Simulation summary

[r²SCAN] PtNa₂Se₂ (space group #36): mean Bader basin volume (Na) = 9.8 Å³, mean Bader basin volume (Pt) = 26.4 Å³, mean Bader basin volume (Se) = 33.4 Å³
[r²SCAN] Mn₂YSi₂ (space group #139): volume = 16 Å³/atom
[r²SCAN] In₂Ni₈P (space group #123): calculated band gap = 0.0 eV
[HSE06] CrMgTeO₆ (space group #163): calculated band gap = 1.1 eV
[r²SCAN] Sn₃GaPt₄Ba₂ (space group #115): volume = 24 Å³/atom
[r²SCAN] In₂Cu₂Mg (space group #164): states at the Fermi level = 0.17 per eV per atom
[r²SCAN] AlGaTi₄C₂ (space group #187): electrons per atom (filled shells, Ti 3d) = 2.8, band centre from the Fermi level (filled shells, Ti 3d) = -2.23 eV, electrons per atom (filled shells, Ga 4s) = 1.2, band centre from the Fermi level (filled shells, Ga 4s) = -5.83 eV, electrons per atom (filled shells, Ga 4p) = 2.3, band centre from the Fermi level (filled shells, Ga 4p) = -2.47 eV
[r²SCAN] CuRh₃Ca₂Ge₄ (space group #115): states at the Fermi level = 0.58 per eV per atom
[HSE06] AlBa₃S₄Br (space group #62): calculated least direct gap = 4.22 eV, calculated band gap with spin-orbit coupling = 4.12 eV
[r²SCAN] C6H2Cl4 (space group P21/c): r2SCAN gap without the coupling = 3.70 eV
[r²SCAN] PdIrVS4 (space group Imma): resistivity times mean free path along worst axis = 46.1 ×10⁻¹⁶ Ω m², spin polarisation of current = 7 %
[r2SCAN+rVV10] Ti2SbTe2 (space group R-3m): nearest neighbours (Ti–Te) = 2.77 Å, nearest neighbours (Ti–Sb) = 2.78 Å